Relaxed structures from a DFT study of Ga on Si's site at the C core of the 30° Shockley partial in SiC (F-43m)

They can include metastable forms and reference structures, such as a clean host or a free molecule. Learned potentials proposed many of the starting structures, and made any amorphous part.

The defect in the dipole's cell (C288GaSi287, charge +1), relaxed in r2SCAN:
576
Lattice="16.4965 -15.1155 0.7512 15.6266 15.1155 -0.6638 0 0 12.3218" pbc="T T T"
C 9.606 7.234 -0.274
Si 20.335 5.354 -0.161
C 20.321 7.226 -0.17
Si 11.402 7.85 -0.192
Si 22.091 7.863 -0.226
C 11.42 9.752 -0.176
Si 13.263 2.821 -0.087
Si 18.611 2.835 -0.068
C 13.222 4.711 -0.141
C 18.573 4.714 -0.117
Si 14.998 5.336 -0.12
C 14.985 7.225 -0.134
Si 16.763 7.851 -0.129
C 16.768 9.737 -0.108
Si 13.218 10.368 -0.115
Si 18.547 10.363 -0.126
C 18.564 12.246 -0.077
Si 11.66 0.289 0.036
Si 16.939 0.313 0.047
C 16.856 2.197 -0.045
C 13.261 12.264 -0.049
Si 15.068 12.896 -0.027
Si 15.266 -2.203 0.144
C 15.184 -0.319 0.061
C 13.506 -2.835 0.171
Si 9.992 -2.24 0.222
Si 20.643 -2.197 0.195
C 22.52 -5.331 0.322
C 24.324 -2.759 0.343
Si 8.255 -4.809 0.365
Si 24.313 -4.696 0.39
C 8.276 -2.998 0.357
C 6.463 -5.396 0.453
Si 4.708 -2.232 0.547
Si 26.156 -2.21 0.616
C 4.71 -0.336 0.642
Si 3.036 0.321 0.732
C 31.673 -0.322 0.835
C 26.324 -0.302 0.861
Si 29.93 0.322 0.878
C 3.229 2.212 0.906
Si 5.061 2.815 0.97
Si 26.557 2.913 1.113
C 5.096 4.714 1.055
C 7.302 -0.535 1.235
Si 24.767 0.518 1.195
C 26.55 4.767 1.159
Si 6.904 5.318 1.188
Si 8.706 7.864 1.241
C 8.766 2.257 1.286
C 24.782 2.311 1.26
C 10.532 4.717 1.327
Si 22.994 5.389 1.292
C 22.987 7.248 1.299
Si 10.543 2.814 1.375
Si 21.258 2.861 1.415
C 15.902 4.71 1.43
C 21.237 4.732 1.373
Si 12.311 5.336 1.381
Si 17.671 5.341 1.421
C 12.305 7.232 1.362
C 17.655 7.222 1.407
Si 14.091 7.851 1.403
Si 19.428 7.852 1.38
C 14.103 9.744 1.425
C 19.426 9.726 1.397
Si 15.892 10.369 1.442
C 14.18 2.194 1.477
C 19.519 2.206 1.479
Si 15.944 2.825 1.481
C 15.929 12.259 1.5
Si 17.721 12.894 1.49
C 12.525 -0.326 1.628
C 17.862 -0.317 1.601
C 23.21 -0.282 1.609
Ga 9.02 0.276 1.63
Si 14.272 0.308 1.591
Si 19.608 0.325 1.58
C 14.4 -12.901 1.681
Si 16.192 -12.269 1.663
C 16.232 -10.38 1.726
Si 18.023 -9.754 1.739
Si 16.222 -4.717 1.742
C 16.181 -2.832 1.695
Si 12.604 -2.206 1.711
Si 17.946 -2.203 1.695
Si 12.701 -9.728 1.771
C 12.694 -7.856 1.794
C 18.034 -7.862 1.765
Si 14.47 -7.226 1.764
Si 19.823 -7.24 1.802
C 14.45 -5.346 1.754
C 19.817 -5.342 1.786
Si 10.888 -4.726 1.816
Si 21.602 -4.716 1.836
C 10.855 -2.852 1.786
C 21.578 -2.812 1.778
Si 7.354 -2.293 1.832
Si 23.363 -2.187 1.822
C 23.412 -7.881 1.92
Si 9.138 -7.241 1.895
C 9.126 -5.382 1.908
C 25.216 -5.331 1.967
Si 5.573 -4.764 2.008
C 5.581 -2.906 2.038
Si 27.021 -4.736 2.103
Si 5.797 0.264 2.091
C 27.053 -2.826 2.169
Si 28.876 -2.22 2.246
C 2.181 -0.327 2.27
Si 0.441 0.316 2.317
C 28.99 -0.317 2.392
Si 27.278 0.365 2.461
C 5.982 2.152 2.499
C 27.378 2.239 2.632
Si 25.668 5.389 2.725
Si 7.818 2.752 2.761
Si 23.871 2.925 2.826
C 7.804 4.681 2.772
C 23.89 4.769 2.815
Si 9.603 5.316 2.838
C 9.606 7.232 2.809
C 13.218 4.707 2.94
Si 20.335 5.357 2.919
C 14.985 7.224 2.947
C 20.323 7.231 2.909
Si 11.4 7.851 2.888
Si 22.093 7.871 2.852
C 11.415 9.757 2.905
C 11.476 2.18 2.965
C 16.857 2.198 3.033
C 22.157 2.233 2.959
Si 13.254 2.814 2.992
Si 18.61 2.836 3.011
C 18.573 4.716 2.961
Si 14.997 5.334 2.961
Si 16.766 7.852 2.951
C 16.775 9.74 2.972
Si 13.215 10.369 2.965
Si 18.558 10.368 2.953
C 13.251 12.267 3.03
C 18.597 12.257 3.002
C 15.198 -0.321 3.136
C 20.522 -0.309 3.147
Si 16.944 0.313 3.121
Si 22.236 0.37 3.09
Si 15.056 12.896 3.052
C 17.055 -12.904 3.193
Si 13.544 -12.253 3.24
Si 18.859 -12.276 3.206
Si 15.271 -2.205 3.222
Si 11.581 0.29 3.156
C 13.568 -10.373 3.297
C 18.904 -10.384 3.28
Si 20.704 -9.768 3.337
Si 15.354 -9.744 3.276
C 15.357 -7.86 3.3
Si 11.805 -7.231 3.346
Si 17.139 -7.233 3.302
C 11.788 -5.361 3.341
C 17.125 -5.345 3.291
Si 13.553 -4.72 3.295
Si 18.904 -4.721 3.31
C 13.515 -2.842 3.25
C 18.865 -2.83 3.259
Si 9.955 -2.223 3.339
Si 20.636 -2.201 3.28
C 9.855 -0.385 3.335
C 10.033 -7.871 3.406
C 20.72 -7.867 3.356
Si 22.514 -7.248 3.434
C 22.517 -5.333 3.405
C 24.317 -2.767 3.43
C 6.456 -5.378 3.533
Si 8.218 -4.727 3.45
Si 24.311 -4.703 3.475
C 8.18 -2.82 3.45
Si 4.77 -2.245 3.618
Si 26.147 -2.21 3.702
C 4.944 -0.353 3.706
Si 3.151 0.3 3.797
C 26.295 -0.296 3.94
C 31.638 -0.322 3.914
Si 29.9 0.325 3.962
C 3.258 2.197 3.981
Si 5.077 2.804 4.039
C 5.101 4.707 4.13
Si 26.548 2.913 4.209
C 26.546 4.767 4.246
Si 6.904 5.318 4.268
Si 8.706 7.863 4.323
Si 24.751 0.52 4.362
C 8.752 2.121 4.412
C 24.771 2.313 4.353
C 10.515 4.691 4.411
Si 22.989 5.391 4.373
C 12.299 7.224 4.441
C 22.985 7.249 4.371
Si 10.547 2.787 4.467
Si 21.249 2.861 4.504
C 15.903 4.71 4.51
C 21.233 4.732 4.452
Si 12.305 5.325 4.461
Si 17.672 5.341 4.501
C 17.656 7.223 4.488
Si 14.088 7.848 4.482
Si 19.429 7.853 4.461
C 14.102 9.742 4.502
C 19.428 9.728 4.48
Si 15.892 10.368 4.519
C 14.184 2.194 4.554
C 19.51 2.205 4.558
Si 15.947 2.825 4.559
C 15.93 12.26 4.572
Si 17.723 12.895 4.56
Si 16.185 -12.268 4.744
C 12.555 -0.332 4.685
C 17.846 -0.319 4.678
C 23.183 -0.287 4.683
Si 14.29 0.306 4.657
Si 19.588 0.323 4.662
C 14.389 -12.9 4.762
C 16.228 -10.38 4.807
Si 18.019 -9.752 4.82
C 18.031 -7.862 4.845
Si 14.468 -7.228 4.846
C 14.448 -5.348 4.837
Si 16.22 -4.719 4.824
C 16.177 -2.835 4.777
Si 12.613 -2.214 4.782
Si 17.94 -2.205 4.776
Si 8.954 0.249 4.844
Si 12.699 -9.729 4.855
C 12.692 -7.857 4.877
Si 19.821 -7.241 4.883
C 19.814 -5.344 4.867
Si 10.894 -4.742 4.89
Si 21.599 -4.718 4.919
C 10.867 -2.879 4.854
C 21.571 -2.814 4.861
Si 23.354 -2.185 4.909
C 23.412 -7.882 5.003
Si 9.137 -7.246 4.955
C 9.127 -5.387 4.953
C 25.215 -5.332 5.049
Si 5.575 -4.766 5.098
C 5.578 -2.903 5.147
Si 7.343 -2.295 5.099
Si 27.018 -4.73 5.186
C 27.045 -2.817 5.254
Si 28.869 -2.216 5.329
C 2.194 -0.324 5.31
Si 0.447 0.316 5.368
Si 5.728 0.287 5.358
C 28.973 -0.314 5.479
Si 27.25 0.365 5.589
C 5.955 2.176 5.598
C 7.347 -0.491 5.688
C 27.371 2.24 5.72
C 7.805 4.671 5.848
Si 25.658 5.397 5.811
Si 7.801 2.751 5.864
Si 23.864 2.931 5.924
C 23.879 4.782 5.891
Si 9.603 5.314 5.921
C 9.606 7.228 5.889
Si 22.092 7.862 5.931
C 11.501 2.182 6.047
C 22.148 2.228 6.035
C 13.222 4.71 6.019
C 18.572 4.715 6.043
Si 14.999 5.336 6.041
Si 20.334 5.354 6.002
C 14.985 7.224 6.026
C 20.322 7.227 5.99
Si 11.4 7.85 5.967
Si 16.764 7.851 6.032
C 11.418 9.754 5.982
Si 13.217 10.369 6.043
Si 18.549 10.363 6.034
C 16.855 2.196 6.115
Si 13.269 2.82 6.072
Si 18.609 2.834 6.094
C 16.769 9.737 6.052
C 18.567 12.247 6.083
C 13.259 12.266 6.105
Si 15.065 12.896 6.129
C 15.189 -0.321 6.223
C 20.491 -0.308 6.211
Si 11.673 0.294 6.212
Si 16.939 0.311 6.206
Si 22.214 0.351 6.172
C 17.059 -12.905 6.266
Si 13.536 -12.256 6.325
Si 18.863 -12.278 6.28
C 13.509 -2.84 6.334
C 18.858 -2.833 6.338
Si 15.268 -2.206 6.305
C 9.983 -0.368 6.308
C 13.566 -10.375 6.378
C 18.905 -10.386 6.355
Si 20.705 -9.773 6.413
Si 15.351 -9.746 6.357
C 15.356 -7.862 6.381
C 20.72 -7.87 6.436
Si 11.802 -7.23 6.431
Si 17.138 -7.235 6.383
C 11.782 -5.36 6.427
C 17.123 -5.348 6.371
Si 13.55 -4.721 6.378
Si 18.901 -4.723 6.39
Si 9.996 -2.254 6.399
Si 20.624 -2.197 6.359
C 10.024 -7.855 6.488
Si 22.513 -7.248 6.515
C 22.516 -5.334 6.486
Si 8.256 -4.813 6.526
C 8.276 -2.996 6.522
C 24.316 -2.767 6.509
C 6.465 -5.394 6.611
Si 24.31 -4.698 6.557
Si 4.709 -2.234 6.703
Si 26.142 -2.184 6.798
C 4.734 -0.339 6.81
Si 3.049 0.317 6.894
C 31.667 -0.321 6.984
Si 29.922 0.323 7.036
C 26.281 -0.279 7.072
C 3.235 2.209 7.067
Si 5.062 2.816 7.13
C 5.097 4.712 7.217
Si 26.522 2.91 7.295
C 26.545 4.769 7.325
C 7.368 -0.504 7.423
C 24.748 2.352 7.422
Si 6.905 5.311 7.35
Si 8.706 7.863 7.403
C 8.784 2.143 7.477
Si 10.564 2.802 7.546
C 10.524 4.699 7.489
C 21.235 4.732 7.534
Si 12.31 5.329 7.542
Si 22.989 5.399 7.455
C 12.301 7.226 7.521
C 22.985 7.256 7.456
Si 19.43 7.854 7.541
C 14.183 2.194 7.639
C 19.514 2.206 7.642
Si 15.948 2.825 7.643
Si 21.257 2.857 7.583
C 15.903 4.711 7.591
Si 17.673 5.342 7.583
C 17.657 7.224 7.569
Si 14.089 7.85 7.562
C 14.102 9.743 7.583
C 19.43 9.731 7.557
Si 15.891 10.369 7.601
Si 17.721 12.894 7.649
C 23.086 -0.309 7.692
Si 9.004 0.263 7.745
Si 19.591 0.323 7.739
Si 24.718 0.535 7.749
C 15.929 12.26 7.657
C 14.396 -12.901 7.839
Si 16.189 -12.27 7.822
C 12.536 -0.328 7.79
C 17.851 -0.319 7.762
Si 14.285 0.307 7.754
C 16.23 -10.382 7.886
Si 18.02 -9.756 7.9
Si 12.695 -9.731 7.936
C 18.031 -7.865 7.925
Si 14.468 -7.23 7.926
C 14.45 -5.35 7.916
C 19.81 -5.347 7.947
Si 16.221 -4.72 7.903
C 10.862 -2.859 7.949
C 16.179 -2.836 7.857
C 21.556 -2.823 7.938
Si 12.614 -2.211 7.874
Si 17.941 -2.206 7.856
C 12.694 -7.86 7.956
Si 19.819 -7.242 7.963
Si 10.893 -4.734 7.98
Si 21.594 -4.718 7.997
Si 7.362 -2.303 8.003
Si 23.329 -2.17 7.966
C 23.413 -7.887 8.081
Si 9.138 -7.241 8.056
C 9.127 -5.381 8.069
C 25.218 -5.332 8.128
Si 5.577 -4.762 8.168
C 5.589 -2.894 8.195
Si 27.023 -4.732 8.263
C 27.061 -2.829 8.329
Si 5.796 0.271 8.27
Si 28.883 -2.218 8.406
C 2.182 -0.327 8.424
Si 0.442 0.316 8.471
C 29.022 -0.32 8.551
Si 27.303 0.336 8.637
C 5.986 2.152 8.662
C 27.377 2.23 8.793
Si 7.82 2.737 8.945
C 7.811 4.664 8.926
Si 25.663 5.396 8.89
Si 23.885 2.961 8.993
C 23.878 4.803 8.979
Si 9.605 5.312 9.003
C 9.606 7.227 8.969
Si 11.401 7.848 9.048
Si 22.094 7.873 9.014
C 11.484 2.181 9.13
C 22.166 2.229 9.12
C 13.218 4.707 9.101
C 18.575 4.717 9.124
Si 14.998 5.335 9.123
Si 20.337 5.358 9.081
C 14.985 7.225 9.107
C 20.324 7.232 9.071
Si 16.766 7.853 9.112
C 16.774 9.741 9.132
C 11.418 9.751 9.063
Si 13.216 10.368 9.125
Si 18.558 10.369 9.115
Si 22.219 0.342 9.236
C 16.86 2.198 9.197
Si 13.262 2.815 9.157
Si 18.613 2.836 9.175
C 13.257 12.264 9.189
C 18.596 12.258 9.162
Si 15.06 12.896 9.212
C 15.207 -0.321 9.299
C 20.495 -0.309 9.308
Si 11.585 0.296 9.302
Si 16.95 0.313 9.287
C 17.056 -12.904 9.35
Si 13.535 -12.258 9.401
Si 18.859 -12.276 9.366
C 18.904 -10.384 9.44
Si 15.352 -9.746 9.437
C 13.52 -2.843 9.411
C 18.859 -2.832 9.421
Si 15.275 -2.206 9.385
Si 20.627 -2.199 9.44
C 9.79 -0.344 9.376
C 13.568 -10.375 9.458
Si 20.703 -9.767 9.497
C 15.357 -7.861 9.461
C 20.72 -7.865 9.516
Si 11.807 -7.232 9.508
Si 17.138 -7.234 9.463
C 11.792 -5.364 9.501
C 17.123 -5.347 9.452
Si 13.556 -4.722 9.457
Si 18.901 -4.722 9.471
Si 9.948 -2.218 9.482
C 10.034 -7.865 9.568
Si 22.515 -7.243 9.593
C 22.521 -5.328 9.562
Si 8.221 -4.73 9.614
Si 24.315 -4.687 9.631
C 8.181 -2.821 9.613
C 24.33 -2.747 9.579
C 6.457 -5.375 9.694
Si 4.768 -2.242 9.782
Si 26.179 -2.193 9.871
C 4.936 -0.349 9.866
Si 3.144 0.302 9.959
C 31.653 -0.324 10.072
Si 29.919 0.321 10.121
Si 24.784 0.533 10.131
C 3.256 2.198 10.141
C 26.424 -0.315 10.171
Si 5.075 2.807 10.207
C 5.102 4.71 10.288
Si 26.547 2.916 10.37
C 26.555 4.775 10.406
Si 6.905 5.321 10.424
C 24.788 2.347 10.506
Si 22.991 5.399 10.536
C 22.985 7.256 10.538
Si 8.706 7.867 10.481
C 8.748 2.127 10.576
Si 10.547 2.788 10.636
C 10.516 4.692 10.572
C 21.236 4.733 10.615
Si 12.306 5.325 10.624
C 12.3 7.223 10.603
C 17.656 7.223 10.649
Si 14.089 7.848 10.643
Si 19.429 7.853 10.622
C 19.426 9.728 10.642
C 14.185 2.195 10.717
C 19.518 2.207 10.724
Si 15.948 2.826 10.722
Si 21.261 2.86 10.656
C 15.904 4.711 10.671
Si 17.673 5.342 10.662
C 14.102 9.742 10.664
Si 15.891 10.368 10.681
C 15.929 12.259 10.735
Si 17.722 12.896 10.723
C 12.553 -0.328 10.827
C 23.218 -0.268 10.808
Si 14.289 0.308 10.811
Si 19.599 0.325 10.826
C 14.396 -12.901 10.919
Si 16.186 -12.267 10.902
C 16.18 -2.833 10.941
Si 12.611 -2.212 10.937
Si 17.944 -2.204 10.939
C 17.855 -0.317 10.852
C 16.23 -10.379 10.966
Si 18.02 -9.751 10.98
Si 12.701 -9.726 11.015
C 12.696 -7.853 11.039
C 18.033 -7.86 11.006
Si 14.47 -7.226 11.007
Si 19.822 -7.238 11.043
C 14.451 -5.346 10.999
C 19.817 -5.341 11.027
Si 10.894 -4.738 11.042
Si 16.222 -4.718 10.986
C 10.865 -2.874 10.994
C 21.579 -2.808 11.015
Si 23.364 -2.155 11.047
Si 8.935 0.25 11
Si 9.138 -7.242 11.117
C 9.128 -5.385 11.114
Si 21.604 -4.711 11.075
C 23.413 -7.88 11.156
C 25.217 -5.329 11.206
Si 5.573 -4.766 11.262
Si 27.025 -4.738 11.346
C 5.573 -2.905 11.309
Si 7.336 -2.293 11.265
C 27.064 -2.839 11.417
Si 28.885 -2.217 11.492
C 2.187 -0.324 11.47
Si 0.446 0.316 11.531
Si 5.718 0.289 11.522
C 29.023 -0.319 11.651
Si 27.302 0.345 11.698
C 7.325 -0.499 11.843
C 5.953 2.181 11.758
C 27.391 2.231 11.873
Si 7.806 2.774 12.036
Si 23.893 2.93 12.044
C 7.8 4.693 11.996
Si 25.665 5.401 11.965
C 23.889 4.78 12.058
Si 9.602 5.321 12.083
C 11.498 2.184 12.207
C 22.17 2.24 12.198
Si 22.262 0.373 12.292
C 17.058 -12.904 12.426
Si 18.862 -12.276 12.441
C 10.008 -0.4 12.365
C 20.538 -0.305 12.387
Si 13.545 -12.256 12.482
C 13.572 -10.373 12.538
C 18.906 -10.383 12.515
Si 15.355 -9.744 12.517
C 15.359 -7.859 12.542
Si 17.141 -7.232 12.543
C 17.128 -5.344 12.533
Si 13.549 -4.716 12.538
C 18.87 -2.827 12.5
Si 20.706 -9.771 12.574
C 10.026 -7.851 12.649
C 20.722 -7.868 12.595
Si 11.803 -7.224 12.589
C 11.78 -5.351 12.584
Si 18.907 -4.719 12.55
Si 22.516 -7.247 12.673
